Simulation summary

| Formula | Space group | System | Functional | Result |
|---|---|---|---|---|
| hexagonal RbHgAs (11-24) surface | P6_3/mmc | - | r²SCAN+rVV10 | ionization potential 3.66 eV |
| monoclinic ScGa7Nb8O32 | Cm | - | r²SCANh | magnetic moment 0.00 μB/atom |
| trigonal WAlSi | P3_212 | - | LDA | mean energy of a set of vacancies 2.42 eV |
| hexagonal MnRu3 | P6_3/mmc | - | r²SCAN | mean surface energy of the equilibrium shape 2.67 J/m²; share of the equilibrium shape on its main form of face 40 %; flatness of the equilibrium shape 1.03; elongation of the equilibrium shape 1; sphericity of the equilibrium shape 0.96; formation energy of a 5 nm particle 0.255 eV per atom |
| monoclinic Ni2Rh3 | C2/m | - | r²SCAN | magnetic moment 0.00 μB/atom |
| CaO3 | Aea2 | - | HSE06 | calculated band gap 4.66 eV |
| tetragonal platinum monoxide (PtO) | P4_2/mmc | (1 1 0) face | PBEsol | work function 6.00 eV |
| monoclinic Ag2CdGeTe2Se2 | C2 | - | r²SCAN | density 5.76 g/cm³; energy above competing phases 19 meV/atom; cohesive energy 2.82 eV/atom |
| Sc2SbI2 | R-3m | - | r²SCAN+rVV10 | shear modulus 16 GPa; Young's modulus 41 GPa |
| CaCu6Si2 | P4/mmm | - | r²SCAN | adsorption energy of S by r2SCAN -2.00 eV |
| monoclinic Cs12Hg12GaSb11Se36 | Cm | - | HSEsol | calculated band gap with spin-orbit coupling 1.62 eV; density 6.02 g/cm³; energy above competing phases 47 meV/atom |
| monoclinic CuC6O2NH4 | P2_1/c | - | r²SCAN+rVV10 | density 2.31 g/cm³; energy above competing phases 258 meV/atom; cohesive energy 5.25 eV/atom |
| monoclinic Ti3VMo (3 0 1) surface | P2_1/m | - | r²SCAN | surface energy 2.28 J/m2 |
| rhombohedral NiGeF6 | R-3 | - | r²SCAN+U | volume 11.5 Å³/atom |
| tetragonal Be15InSn16P32 (1 1 1) surface | P-4 | - | r²SCAN | surface energy 0.88 J/m2 |
| CdAl4Sb4S | I-4 | (312) surface | band alignment in G0W0 (on r²SCAN's bands) | ionisation energy by G0W0 5.79 eV; electron affinity by G0W0 at the most stable face 3.96 eV |